Relaxed structures from a DFT study of N in place of O at the 180° domain wall on (010) in polar orthorhombic (Pca21) HfO2

They can include metastable forms and reference structures, such as a clean host or a free molecule. Learned potentials proposed many of the starting structures, and made any amorphous part.

The defect with the wall at one place (Hf72NO143, charge -1), relaxed in r2SCAN+rVV10:
216
Lattice="5.1112 5.1266 0 -5.1112 5.1266 0 -0.0006 -0.0001 44.4468" pbc="T T T"
O 1.263 3.724 0.006
O -1.292 3.967 0.007
O 3.819 3.967 0.007
O -3.87 6.182 -0.004
O 1.242 6.182 -0.004
O 1.263 8.85 0.006
Hf 0.043 2.481 1.175
Hf -2.513 5.21 1.175
Hf 2.599 5.21 1.175
Hf 0.043 7.608 1.175
O 1.811 1.86 2.17
O -0.745 5.833 2.17
O 4.366 5.833 2.17
O 1.811 6.986 2.17
O -0.85 3.302 2.777
O -3.405 4.391 2.777
O 1.706 4.391 2.777
O -0.85 8.428 2.777
Hf -2.604 2.718 3.809
Hf 2.507 2.718 3.809
Hf -0.048 4.975 3.809
Hf -0.048 10.102 3.809
O -1.31 1.364 4.748
O -3.866 6.329 4.748
O 1.245 6.329 4.748
O -1.311 6.491 4.748
O 1.247 3.776 5.159
O -1.308 3.916 5.159
O 3.803 3.917 5.159
O 1.247 8.903 5.159
Hf -0.034 2.402 6.097
Hf -2.59 5.291 6.097
Hf 2.522 5.291 6.097
Hf -0.034 7.529 6.097
O 1.823 1.897 7.053
O -0.732 5.796 7.053
O 4.379 5.796 7.053
O 1.823 7.024 7.053
O -0.736 3.234 7.778
O -3.292 4.459 7.778
O 1.819 4.459 7.778
O -0.736 8.361 7.778
Hf -2.593 2.728 8.744
Hf 2.518 2.728 8.744
Hf -0.038 4.966 8.745
Hf -0.038 10.092 8.745
O -1.31 1.354 9.672
O -3.866 6.34 9.672
O 1.246 6.34 9.672
O -1.31 6.48 9.672
O 1.238 3.768 10.085
O -1.318 3.926 10.084
O 3.793 3.926 10.084
O 1.238 8.894 10.085
Hf -0.053 2.413 11.032
Hf -2.608 5.282 11.032
Hf 2.503 5.282 11.032
Hf -0.053 7.539 11.032
O 1.711 1.836 12.049
O -0.845 5.858 12.049
O 4.266 5.858 12.049
O 1.711 6.962 12.049
O -0.757 3.267 12.665
O -3.313 4.427 12.665
O 1.798 4.427 12.665
O -0.757 8.394 12.665
Hf -2.529 2.651 13.668
Hf 2.582 2.651 13.667
Hf 0.027 5.044 13.667
Hf 0.027 10.171 13.667
O -1.297 1.409 14.82
O 1.219 3.619 14.841
O -1.337 4.076 14.84
O 3.775 4.076 14.84
O -3.853 6.287 14.819
O 1.258 6.287 14.819
O -1.297 6.535 14.819
O 1.219 8.746 14.841
Hf -0.116 2.64 16.049
Hf -2.672 5.056 16.049
Hf 2.44 5.057 16.049
Hf -0.117 7.766 16.049
O -1.859 3.296 17.022
O 3.252 3.296 17.021
O 0.696 4.402 17.021
O 0.696 9.528 17.021
O 0.871 1.789 17.575
O -1.683 5.91 17.573
O 3.427 5.908 17.575
O 0.872 6.915 17.574
Hf 0.019 0.155 18.672
Hf 0.019 5.284 18.669
Hf -2.537 7.542 18.671
Hf 2.574 7.541 18.671
O 1.269 3.761 19.583
O -1.287 3.939 19.581
O 3.824 3.939 19.583
O 1.268 8.884 19.582
O -1.272 1.355 19.989
O -3.826 6.343 19.987
O 1.284 6.343 19.988
O -1.27 6.482 19.985
Hf -0.001 2.734 20.958
Hf -2.555 4.966 20.959
Hf 2.555 4.967 20.962
Hf 0.001 7.855 20.965
O -1.866 3.224 21.879
O -4.418 4.473 21.878
O 0.692 4.472 21.884
O -1.863 8.354 21.879
O 0.725 1.897 22.607
O -1.82 5.807 22.605
O 3.282 5.803 22.618
O 0.729 7.021 22.618
Hf 0.032 0.171 23.603
Hf 0.034 5.292 23.616
Hf -2.522 7.522 23.604
Hf 2.597 7.529 23.615
O 1.316 3.792 24.49
O -1.272 3.923 24.479
O 3.866 3.897 24.483
O 1.299 8.912 24.481
O -1.238 1.328 24.945
O -3.79 6.342 24.901
O 1.323 6.362 24.936
O -1.24 6.466 24.935
Hf 0.046 2.719 25.916
Hf -2.534 4.966 25.876
Hf 2.594 4.951 25.867
Hf 0.043 7.858 25.875
O -1.875 3.21 26.778
O -4.392 4.447 26.789
O 0.71 4.518 26.775
O -1.815 8.351 26.795
N 0.733 1.908 27.579
O -1.773 5.768 27.552
O 3.237 5.756 27.585
O 0.74 7.046 27.574
Hf 0.068 0.215 28.491
Hf 0.078 5.306 28.51
Hf -2.543 7.49 28.471
Hf 2.633 7.517 28.507
O -3.753 3.808 29.414
O 1.351 3.82 29.433
O -1.202 3.886 29.416
O -1.218 9.012 29.436
O -1.221 1.324 29.895
O -3.76 6.359 29.948
O -1.211 6.436 29.881
O 1.347 6.374 29.882
Hf 0.053 7.871 30.738
Hf 0.071 2.732 30.752
Hf -2.484 4.947 30.762
Hf 2.625 4.946 30.753
O -1.812 3.216 31.735
O -4.37 4.456 31.742
O 0.735 4.463 31.736
O -1.817 8.346 31.746
O 0.699 1.918 32.504
O -1.85 5.772 32.5
O 3.264 5.77 32.497
O 0.707 7.037 32.484
Hf 0.033 0.169 33.404
Hf 0.034 5.299 33.403
Hf -2.524 7.516 33.41
Hf 2.586 7.515 33.401
O -1.238 3.897 34.348
O 1.318 3.791 34.35
O 3.873 3.898 34.352
O 1.318 8.914 34.351
O -1.255 1.339 34.797
O -3.809 6.346 34.798
O 1.302 6.348 34.793
O -1.252 6.466 34.797
Hf 0.033 2.731 35.676
Hf -2.52 4.954 35.677
Hf 2.589 4.957 35.678
Hf 0.034 7.858 35.678
O -1.83 3.231 36.665
O -4.386 4.455 36.666
O 0.723 4.456 36.664
O -1.831 8.359 36.666
O 0.693 1.904 37.399
O -1.861 5.784 37.399
O 3.25 5.784 37.4
O 0.695 7.03 37.399
Hf 0.004 0.164 38.327
Hf 0.004 5.29 38.327
Hf -2.552 7.524 38.326
Hf 2.56 7.524 38.327
O 1.286 3.776 39.288
O -1.27 3.913 39.289
O 3.841 3.912 39.289
O 1.286 8.902 39.289
O -1.281 1.366 39.698
O -3.837 6.322 39.698
O 1.275 6.322 39.698
O -1.281 6.493 39.698
Hf 0.021 2.716 40.615
Hf -2.535 4.973 40.615
Hf 2.576 4.972 40.615
Hf 0.021 7.843 40.615
O -1.704 3.324 41.689
O -4.26 4.365 41.689
O 0.851 4.365 41.689
O -1.704 8.45 41.689
O 0.701 1.846 42.265
O -1.855 5.843 42.265
O 3.256 5.843 42.266
O 0.701 6.972 42.265
Hf 2.455 2.486 43.242
Hf -0.1 5.204 43.242
Hf 5.011 5.204 43.242
Hf 2.455 7.612 43.242
O -1.314 1.509 44.442
O -1.314 6.635 44.442

The defect with the wall at one place (Hf72NO143, charge -1), relaxed in r2SCAN+rVV10:
216
Lattice="5.1112 5.1266 0 -5.1112 5.1266 0 -0.0006 -0.0001 44.4468" pbc="T T T"
O -1.267 1.51 0.005
O -3.822 6.177 0.004
O 1.289 6.177 0.003
O -1.267 6.636 0.004
Hf 0.065 2.491 1.218
Hf -2.491 5.194 1.217
Hf 2.62 5.193 1.217
Hf 0.064 7.619 1.216
O 1.796 1.822 2.189
O -0.759 5.863 2.188
O 4.351 5.863 2.189
O 1.794 6.947 2.19
O -0.956 3.353 2.72
O -3.512 4.331 2.72
O 1.601 4.332 2.722
O -0.956 8.478 2.721
Hf -2.639 2.713 3.833
Hf 2.474 2.712 3.836
Hf -0.083 4.972 3.833
Hf -0.084 10.096 3.835
O -1.332 1.37 4.742
O -3.887 6.311 4.741
O 1.224 6.314 4.746
O -1.33 6.497 4.743
O 1.208 3.773 5.146
O -1.347 3.911 5.145
O 3.763 3.91 5.149
O 1.208 8.897 5.146
Hf -0.062 2.394 6.121
Hf -2.62 5.287 6.127
Hf 2.491 5.29 6.128
Hf -0.061 7.519 6.13
O 1.811 1.909 7.028
O -0.753 5.774 7.034
O 4.361 5.776 7.032
O 1.804 7.028 7.048
O -0.8 3.227 7.769
O -3.358 4.444 7.773
O 1.759 4.45 7.778
O -0.804 8.349 7.78
Hf -2.654 2.74 8.789
Hf 2.439 2.728 8.776
Hf -0.115 4.945 8.774
Hf -0.118 10.072 8.767
O 1.161 1.225 9.58
O 1.165 6.367 9.646
O 3.723 6.435 9.647
O -1.378 6.452 9.633
O 1.16 3.815 10.091
O -1.383 3.885 10.088
O 3.713 3.884 10.109
O 1.152 8.93 10.111
Hf -2.669 5.338 11.04
Hf 2.432 5.302 11.021
Hf -0.123 7.514 11.024
Hf -0.057 2.361 11.06
N 1.775 1.904 11.949
O -0.729 5.753 11.944
O 4.282 5.765 11.976
O 1.768 7.042 11.955
O -0.792 3.222 12.732
O -3.326 4.443 12.737
O -0.731 8.335 12.749
O 1.795 4.514 12.752
Hf 2.459 2.716 13.616
Hf -2.649 2.729 13.656
Hf -0.088 4.948 13.664
Hf -0.073 10.09 13.655
O 1.186 1.213 14.625
O 1.183 6.359 14.592
O -1.367 6.452 14.583
O 3.747 6.463 14.592
O 1.19 3.791 15.039
O -1.361 3.893 15.047
O 1.206 8.911 15.048
O 3.776 3.918 15.05
Hf -0.083 2.392 15.927
Hf -2.637 5.296 15.928
Hf 2.472 5.291 15.915
Hf -0.092 7.526 15.915
O 1.793 1.903 16.912
O -0.764 5.793 16.902
O 4.338 5.797 16.914
O 1.789 7.027 16.902
O -0.744 3.219 17.656
O -3.301 4.476 17.657
O 1.811 4.476 17.651
O -0.741 8.343 17.656
Hf -2.622 2.733 18.57
Hf 2.491 2.738 18.576
Hf -0.065 4.959 18.571
Hf -0.067 10.084 18.575
O 1.206 1.228 19.516
O 1.206 6.355 19.515
O -1.349 6.466 19.515
O 3.761 6.467 19.518
O 1.219 3.789 19.959
O -1.336 3.907 19.958
O 3.775 3.908 19.961
O 1.22 8.912 19.96
Hf -0.068 2.398 20.846
Hf -2.623 5.296 20.845
Hf 2.488 5.298 20.848
Hf -0.067 7.523 20.847
O 1.798 1.897 21.828
O -0.758 5.797 21.829
O 4.353 5.798 21.83
O 1.796 7.023 21.83
O -0.733 3.224 22.564
O -3.289 4.47 22.564
O 1.822 4.47 22.565
O -0.733 8.351 22.564
Hf -2.6 2.731 23.497
Hf 2.511 2.73 23.496
Hf -0.045 4.964 23.496
Hf -0.044 10.09 23.496
O -1.326 1.352 24.453
O -3.882 6.343 24.452
O 1.23 6.343 24.452
O -1.326 6.478 24.452
O 1.238 3.763 24.863
O -1.318 3.931 24.863
O 3.793 3.931 24.863
O 1.238 8.89 24.863
Hf -0.063 2.412 25.783
Hf -2.618 5.282 25.783
Hf 2.493 5.282 25.783
Hf -0.063 7.539 25.783
O 1.669 1.81 26.848
O -0.887 5.885 26.848
O 4.224 5.884 26.848
O 1.669 6.937 26.848
O -0.747 3.279 27.432
O -3.302 4.416 27.433
O 1.809 4.416 27.433
O -0.747 8.405 27.432
Hf -2.505 2.644 28.412
Hf 2.606 2.644 28.412
Hf 0.05 5.05 28.412
Hf 0.05 10.176 28.413
O -1.309 1.403 29.614
O 1.26 3.62 29.607
O -1.295 4.072 29.607
O 3.816 4.073 29.608
O -3.864 6.29 29.614
O 1.247 6.29 29.614
O -1.309 6.53 29.614
O 1.26 8.747 29.607
Hf -0.095 2.647 30.79
Hf -2.651 5.045 30.79
Hf 2.46 5.045 30.79
Hf -0.095 7.774 30.79
O -1.863 3.269 31.781
O 3.248 3.269 31.781
O 0.692 4.423 31.781
O 0.693 9.549 31.781
O 0.802 1.825 32.385
O -1.754 5.867 32.386
O 3.358 5.867 32.386
O 0.802 6.951 32.385
Hf -0.001 0.154 33.423
Hf -0.002 5.28 33.423
Hf -2.557 7.537 33.423
Hf 2.554 7.537 33.423
O 1.258 3.765 34.357
O -1.297 3.927 34.357
O 3.814 3.927 34.357
O 1.258 8.891 34.357
O -1.297 1.351 34.768
O -3.852 6.34 34.768
O 1.259 6.34 34.768
O -1.297 6.478 34.768
Hf -0.018 2.727 35.71
Hf -2.574 4.963 35.71
Hf 2.537 4.963 35.709
Hf -0.018 7.854 35.709
O -1.878 3.229 36.661
O -4.434 4.461 36.661
O 0.678 4.461 36.661
O -1.878 8.356 36.661
O 0.683 1.894 37.388
O -1.872 5.796 37.388
O 3.239 5.796 37.388
O 0.684 7.021 37.388
Hf -0.014 0.163 38.357
Hf -0.014 5.29 38.357
Hf -2.57 7.527 38.357
Hf 2.542 7.527 38.357
O 1.257 3.775 39.28
O -1.299 3.914 39.279
O 3.812 3.914 39.28
O 1.257 8.902 39.28
O -1.289 1.359 39.693
O -3.845 6.331 39.694
O 1.266 6.331 39.694
O -1.289 6.485 39.693
Hf -0.001 2.716 40.643
Hf -2.557 4.972 40.643
Hf 2.554 4.972 40.643
Hf -0.001 7.843 40.643
O -1.774 3.287 41.651
O -4.329 4.402 41.652
O 0.783 4.402 41.652
O -1.773 8.413 41.651
O 0.701 1.863 42.275
O -1.853 5.826 42.274
O 3.258 5.826 42.275
O 0.702 6.989 42.275
Hf -0.078 0.086 43.28
Hf -0.078 5.213 43.28
Hf -2.634 7.602 43.28
Hf 2.478 7.602 43.279
O 1.237 3.717 44.422
O -1.319 3.97 44.42
O 3.792 3.97 44.421
O 1.237 8.843 44.421

The defect with the wall at one place (Hf72NO143, charge -1), relaxed in r2SCAN+rVV10:
216
Lattice="5.1112 5.1266 0 -5.1112 5.1266 0 -0.0006 -0.0001 44.4468" pbc="T T T"
O -1.285 1.508 -0.004
O -3.841 6.182 -0.004
O 1.27 6.182 -0.004
O -1.285 6.635 -0.004
Hf 0.062 2.484 1.187
Hf -2.493 5.206 1.188
Hf 2.618 5.206 1.188
Hf 0.062 7.611 1.187
O 1.822 1.853 2.171
O -0.734 5.839 2.171
O 4.378 5.839 2.171
O 1.822 6.979 2.171
O -0.865 3.316 2.76
O -3.421 4.376 2.76
O 1.69 4.376 2.76
O -0.865 8.442 2.76
Hf -2.602 2.717 3.818
Hf 2.509 2.717 3.818
Hf -0.046 4.975 3.818
Hf -0.046 10.101 3.818
O -1.303 1.367 4.744
O -3.859 6.325 4.744
O 1.253 6.325 4.744
O -1.303 6.494 4.744
O 1.246 3.776 5.152
O -1.309 3.916 5.152
O 3.802 3.916 5.152
O 1.246 8.903 5.152
Hf -0.031 2.401 6.106
Hf -2.586 5.291 6.106
Hf 2.525 5.291 6.106
Hf -0.031 7.528 6.106
O 1.827 1.899 7.048
O -0.729 5.793 7.048
O 4.382 5.794 7.048
O 1.826 7.026 7.048
O -0.745 3.237 7.772
O -3.3 4.455 7.772
O 1.811 4.456 7.772
O -0.745 8.364 7.772
Hf -2.6 2.727 8.754
Hf 2.511 2.728 8.754
Hf -0.044 4.966 8.754
Hf -0.045 10.092 8.754
O -1.312 1.355 9.668
O -3.868 6.339 9.666
O 1.244 6.338 9.667
O -1.312 6.481 9.666
O 1.227 3.77 10.08
O -1.328 3.924 10.081
O 3.783 3.924 10.08
O 1.227 8.896 10.08
Hf -0.058 2.412 11.042
Hf -2.614 5.282 11.041
Hf 2.497 5.281 11.042
Hf -0.059 7.539 11.041
O 1.719 1.846 12.034
O -0.838 5.848 12.035
O 4.272 5.849 12.037
O 1.716 6.97 12.038
O -0.774 3.267 12.665
O -3.331 4.425 12.662
O 1.78 4.427 12.664
O -0.776 8.394 12.662
Hf -2.55 2.657 13.678
Hf 2.56 2.658 13.678
Hf 0.005 5.04 13.678
Hf 0.005 10.162 13.678
O -1.293 1.421 14.8
O 1.188 3.615 14.849
O -1.369 4.085 14.846
O 3.742 4.083 14.847
O -3.846 6.273 14.791
O 1.263 6.273 14.802
O -1.291 6.549 14.795
O 1.187 8.737 14.846
Hf -0.138 2.626 16.069
Hf -2.692 5.075 16.071
Hf 2.419 5.072 16.073
Hf -0.133 7.744 16.074
O -1.84 3.336 17.044
O 3.275 3.34 17.045
O 0.718 9.483 17.04
O 0.719 4.357 17.052
O 0.965 1.729 17.502
O -1.585 5.966 17.511
O 3.512 5.964 17.525
O 0.96 6.862 17.528
Hf 0.031 0.148 18.663
Hf 0.034 5.274 18.681
Hf -2.522 7.539 18.666
Hf 2.598 7.546 18.681
O 1.295 3.75 19.59
O 3.845 3.936 19.582
O -1.297 3.966 19.576
O 1.275 8.869 19.581
O -3.813 6.323 19.939
O -1.26 1.345 19.991
O 1.3 6.341 19.983
O -1.263 6.486 19.979
Hf 0.026 2.713 21
Hf -2.56 4.977 20.966
Hf 2.575 4.956 20.954
Hf 0.023 7.847 20.962
O -1.874 3.22 21.868
O -4.395 4.434 21.88
O 0.71 4.506 21.867
O -1.814 8.36 21.887
N 0.757 1.887 22.636
O -1.751 5.78 22.616
O 0.755 7.033 22.642
O 3.252 5.767 22.654
Hf 0.066 0.214 23.573
Hf 0.077 5.302 23.594
Hf -2.543 7.49 23.553
Hf 2.629 7.519 23.589
O -3.759 3.806 24.497
O 1.346 3.814 24.515
O -1.207 3.889 24.499
O -1.222 9.015 24.52
O -1.224 1.327 24.972
O -3.766 6.358 25.025
O -1.216 6.436 24.96
O 1.343 6.372 24.963
Hf 0.066 2.732 25.839
Hf -2.489 4.948 25.847
Hf 2.622 4.945 25.838
Hf 0.048 7.87 25.825
O -1.817 3.215 26.816
O -4.374 4.457 26.824
O 0.731 4.464 26.818
O -1.822 8.344 26.827
O 0.7 1.917 27.586
O -1.849 5.772 27.581
O 3.265 5.771 27.577
O 0.707 7.037 27.566
Hf 0.034 0.169 28.491
Hf 0.035 5.299 28.489
Hf -2.522 7.516 28.496
Hf 2.588 7.514 28.487
O 1.319 3.791 29.43
O -1.237 3.895 29.427
O 3.874 3.896 29.432
O 1.319 8.915 29.43
O -1.252 1.336 29.879
O -3.806 6.348 29.881
O 1.305 6.35 29.876
O -1.25 6.463 29.88
Hf 0.034 2.732 30.76
Hf -2.52 4.952 30.762
Hf 2.59 4.955 30.763
Hf 0.035 7.859 30.763
O -1.842 3.223 31.738
O -4.397 4.462 31.738
O 0.712 4.463 31.737
O -1.842 8.35 31.738
O 0.696 1.909 32.486
O -1.859 5.778 32.486
O 3.252 5.778 32.487
O 0.698 7.034 32.486
Hf 0.019 0.169 33.414
Hf 0.019 5.295 33.414
Hf -2.537 7.517 33.414
Hf 2.575 7.517 33.415
O 1.3 3.788 34.346
O -1.255 3.899 34.346
O 3.856 3.899 34.346
O 1.3 8.914 34.347
O -1.264 1.339 34.791
O -3.82 6.348 34.79
O 1.291 6.348 34.79
O -1.264 6.465 34.79
Hf 0.02 2.731 35.687
Hf -2.535 4.956 35.687
Hf 2.576 4.956 35.687
Hf 0.02 7.857 35.687
O -1.847 3.228 36.659
O -4.403 4.459 36.659
O 0.709 4.459 36.659
O -1.847 8.354 36.659
O 0.691 1.902 37.395
O -1.865 5.785 37.395
O 3.246 5.785 37.395
O 0.691 7.029 37.395
Hf 0.002 0.164 38.337
Hf 0.003 5.29 38.337
Hf -2.553 7.524 38.337
Hf 2.558 7.524 38.337
O 1.281 3.776 39.281
O -1.275 3.911 39.281
O 3.837 3.911 39.281
O 1.281 8.903 39.282
O -1.277 1.362 39.694
O -3.833 6.326 39.694
O 1.278 6.326 39.694
O -1.277 6.488 39.694
Hf 0.019 2.716 40.623
Hf -2.536 4.972 40.623
Hf 2.575 4.972 40.623
Hf 0.019 7.843 40.623
O -1.728 3.305 41.668
O -4.284 4.383 41.668
O 0.827 4.383 41.668
O -1.729 8.432 41.668
O 0.708 1.856 42.269
O -1.848 5.832 42.269
O 3.263 5.832 42.269
O 0.708 6.983 42.269
Hf -0.082 0.081 43.256
Hf 2.473 2.481 43.256
Hf -0.082 5.208 43.256
Hf 2.473 7.608 43.256
O 1.264 3.724 44.439
O -1.291 3.965 44.439
O 3.82 3.965 44.439
O 1.264 8.851 44.439

The defect with the wall at one place (Hf72NO143, charge -1), relaxed in r2SCAN+rVV10:
216
Lattice="5.1112 5.1266 0 -5.1112 5.1266 0 -0.0006 -0.0001 44.4468" pbc="T T T"
O -1.303 1.51 -0.001
O 1.253 3.728 -0.001
O -1.303 3.964 -0.001
O 3.808 3.964 -0.001
O -3.859 6.183 -0.001
O 1.252 6.183 -0.001
O -1.303 6.636 -0.001
O 1.253 8.855 -0.001
Hf 0.052 2.482 1.186
Hf -2.503 5.211 1.186
Hf 2.608 5.211 1.186
Hf 0.052 7.609 1.186
O 1.82 1.86 2.172
O -0.736 5.833 2.172
O 4.376 5.833 2.172
O 1.82 6.987 2.172
O -0.849 3.311 2.771
O -3.405 4.383 2.771
O 1.706 4.383 2.771
O -0.849 8.437 2.771
Hf -2.591 2.718 3.818
Hf 2.52 2.718 3.818
Hf -0.035 4.976 3.818
Hf -0.035 10.102 3.818
O -1.289 1.367 4.745
O -3.845 6.327 4.745
O 1.266 6.327 4.745
O -1.289 6.493 4.745
O 1.263 3.78 5.158
O -1.292 3.914 5.158
O 3.819 3.913 5.158
O 1.263 8.907 5.158
Hf -0.009 2.399 6.104
Hf -2.564 5.294 6.104
Hf 2.547 5.294 6.104
Hf -0.009 7.526 6.104
O 1.862 1.907 7.044
O -0.694 5.787 7.044
O 4.417 5.787 7.045
O 1.862 7.033 7.044
O -0.705 3.233 7.78
O -3.261 4.461 7.78
O 1.85 4.461 7.78
O -0.705 8.36 7.78
Hf -2.567 2.733 8.754
Hf 2.544 2.733 8.754
Hf -0.011 4.961 8.754
Hf -0.011 10.088 8.754
O 1.278 6.349 9.65
O -1.277 6.471 9.649
O -1.277 1.345 9.65
O -3.833 6.35 9.65
O 1.268 3.791 10.092
O -1.287 3.903 10.092
O 3.824 3.903 10.092
O 1.268 8.917 10.092
Hf -0.001 2.395 11.028
Hf -2.557 5.3 11.027
Hf 2.554 5.299 11.027
Hf -0.002 7.521 11.027
O 1.875 1.91 11.958
O -0.681 5.784 11.957
O 4.429 5.785 11.959
O 1.872 7.035 11.959
O -0.686 3.233 12.699
O -3.242 4.461 12.698
O 1.869 4.462 12.699
O -0.688 8.358 12.698
Hf -2.55 2.729 13.677
Hf 2.561 2.731 13.679
Hf 0.006 4.965 13.677
Hf 0.003 10.089 13.678
O -1.259 1.351 14.579
O -3.817 6.342 14.573
O 1.299 6.341 14.582
O -1.257 6.478 14.577
O 1.278 3.78 15.001
O -1.276 3.915 15.002
O 3.834 3.917 15.002
O 1.278 8.902 14.997
Hf 0.004 2.409 15.957
Hf -2.553 5.287 15.958
Hf 2.557 5.288 15.967
Hf 0.008 7.53 15.963
O 1.82 1.87 16.912
O -0.744 5.826 16.931
O 4.366 5.835 16.931
O 1.815 6.991 16.941
O -0.697 3.263 17.594
O -3.264 4.416 17.576
O 1.848 4.427 17.593
O -0.708 8.4 17.579
Hf -2.481 2.691 18.613
Hf 2.612 2.68 18.588
Hf 0.046 5.011 18.609
Hf 0.058 10.134 18.588
O -3.7 6.253 19.577
O -1.152 6.58 19.62
O -1.16 1.425 19.67
O 1.394 6.259 19.652
O 1.258 3.64 19.829
O 3.813 4.049 19.818
O -1.318 4.072 19.818
O 1.247 8.775 19.821
Hf 0 2.522 21.033
Hf 2.519 5.136 20.991
Hf -2.654 5.165 21.026
Hf -0.039 7.655 20.998
N 1.254 1.427 22.223
O -1.293 3.583 22.236
O -3.857 3.992 22.223
O 1.255 4.092 22.223
O -1.244 6.169 22.183
O 1.254 6.599 22.224
O -1.309 8.71 22.21
O 3.752 6.168 22.264
Hf 2.51 2.521 23.412
Hf -5.06 5.164 23.419
Hf 2.549 7.654 23.447
Hf -0.01 5.136 23.455
O 1.251 3.639 24.617
O -1.304 4.047 24.629
O 3.827 4.071 24.629
O 1.263 8.774 24.626
O 1.113 6.258 24.796
O -1.444 6.55 24.778
O 3.659 6.578 24.827
O 1.095 1.125 24.87
Hf 2.462 5.009 25.836
Hf -0.121 7.816 25.832
Hf -0.103 2.679 25.858
Hf -2.661 5.007 25.857
O -1.895 3.272 26.868
O 3.205 3.261 26.852
O 0.66 4.425 26.853
O 0.661 9.541 26.871
O 0.687 1.869 27.535
O -1.859 5.833 27.516
O 3.251 5.824 27.516
O 0.691 6.99 27.506
Hf -0.051 0.159 28.487
Hf -0.049 5.287 28.478
Hf -2.607 7.534 28.488
Hf 2.5 7.529 28.482
O 1.229 3.779 29.445
O -1.326 3.915 29.444
O 3.783 3.914 29.444
O 1.229 8.901 29.449
O -3.898 6.341 29.874
O 1.209 6.34 29.865
O -1.344 6.476 29.868
O 3.764 6.476 29.87
Hf -0.054 2.729 30.766
Hf -2.607 4.961 30.768
Hf 2.502 4.963 30.768
Hf -0.053 7.854 30.768
O -1.916 3.231 31.749
O 3.194 3.231 31.747
O 0.639 4.46 31.748
O 0.638 9.586 31.749
O 0.631 1.909 32.488
O -1.922 5.783 32.488
O 3.187 5.782 32.489
O 0.634 7.034 32.487
Hf -0.047 0.172 33.418
Hf -0.047 5.298 33.418
Hf -2.604 7.52 33.417
Hf 2.509 7.52 33.419
O 1.238 3.79 34.354
O -1.317 3.902 34.354
O 3.794 3.901 34.353
O 1.239 8.916 34.354
O -1.327 1.343 34.797
O -3.883 6.348 34.796
O 1.228 6.348 34.796
O -1.327 6.47 34.796
Hf -0.038 2.732 35.691
Hf -2.594 4.96 35.691
Hf 2.518 4.96 35.691
Hf -0.038 7.859 35.691
O -1.9 3.232 36.665
O 3.211 3.232 36.665
O 0.656 4.46 36.665
O 0.656 9.586 36.665
O 0.643 1.906 37.401
O -1.912 5.786 37.401
O 3.199 5.785 37.401
O 0.643 7.033 37.401
Hf -0.041 0.167 38.34
Hf -0.041 5.293 38.34
Hf -2.597 7.525 38.34
Hf 2.514 7.525 38.34
O 1.243 3.779 39.287
O -1.313 3.912 39.287
O 3.798 3.912 39.287
O 1.243 8.906 39.287
O -1.317 1.365 39.7
O -3.872 6.326 39.7
O 1.239 6.326 39.7
O -1.317 6.492 39.7
Hf -0.015 2.717 40.626
Hf -2.571 4.975 40.626
Hf 2.541 4.975 40.626
Hf -0.015 7.843 40.626
O -1.757 3.31 41.674
O -4.312 4.382 41.674
O 0.799 4.382 41.674
O -1.757 8.436 41.674
O 0.684 1.86 42.273
O -1.872 5.832 42.273
O 3.239 5.832 42.273
O 0.684 6.986 42.273
Hf 2.452 2.482 43.258
Hf -0.103 5.21 43.258
Hf 5.008 5.21 43.258
Hf 2.452 7.608 43.258
